Simulation summary

Calculations on monoclinic InMoO4F (C2/m) with r²SCAN yield a unit cell dimension a of 9.127 angstrom, a lattice constant b of 7.111 angstrom, a crystal density of 4.089 g/cc, an average distance from each atom to its closest neighbor of 1.858 angstrom, a ∠(a, c) of the conventional cell of 118.0 ° and a minimum first-shell coordination distance d_min of F of 2.102 angstrom.
With WC, we obtain for trigonal Al2AuCu9 (P-3m1) (remark: doubtful: it includes the strain energy of another functional's geometry) an alloy formation enthalpy from the Pm-3m parent compounds AuCu3 and AlCu3 of 12.53 meV per atom.